Q: What does DD-RSH-CAM with spin-orbit coupling give for SnHgRb2Te4 in I-42m, No. 121?
A: The calculated Eg^dir − Eg (DD-RSH-CAM) is 0.49 eV.

Q: What does r²SCAN+rVV10 give for theta-Al2O3?
A: The mass density is 3.64 g/cc, the decomposition energy (negative if stable) is 30 meV/atom and the energy of cohesion is 6.55 eV/atom.
As measured, Al2O3 (C2/m) has a density of 3600 kg/m³ (θ, approximate value). As measured, Al2O3 (phase not stated) has a cohesive energy of 6.33 eV per atom (atomization enthalpy at 298 K, from measured heats, thermochemical cycle).

Task: estimate the r2SCAN result for BaSiO3 (001) in P-1, No. 2.
Answer: surface energy per unit area 0.4 J/m²

Q: What does r2SCAN give for MgCa2Li4Si2N6 in C2/m, No. 12?
A: The magnetization M is 0.0 μB/atom.

Task: estimate the r²SCAN+rVV10 result for Li2CaSiO4 in I-42m.
Answer: ΔEf -3.0 eV/atom

Q: What does r2SCAN give for beta-V2N in P-31m, No. 162?
A: The ΔEf is -1.1 eV/atom.
Measurements on it find a formation enthalpy of -264.5 kJ/mol (298 K).

Q: What does r2SCAN give for cristobalite-type BAsO4?
A: The magnetization M is 0.0 μB/atom.

Task: estimate the r2SCAN result for cubic SrSnO3 in Pm-3m (metal: Li).
Answer: lower limit of the electrochemical stability window vs. Li 1.44 V and specific capacity for the first step of reduction by lithium 70 mAh/g

Task: estimate the HSE06 result for Y2O2Se in P-3m1, No. 164.
Answer: calculated VBM–CBM gap 3.2 eV

Task: estimate the r²SCAN+rVV10 result for Pb3GeTe4 in Pm-3m.
Answer: ΔEf -0.3 eV/atom

Task: estimate the r2SCAN result for Au2NbTi3C2 in P3m1, No. 156.
Answer: shear modulus G 68 GPa and Young's modulus E 180 GPa

Task: estimate the r2SCAN result for AlCuTa (101) in Amm2, No. 38.
Answer: surface energy per unit area 2.5 J/m²